In$_{3}$P$_{2}$Sb (space group No. 157) / HSE06 / calculated lowest direct band-gap energy E$_{dir}$ 0.427 eV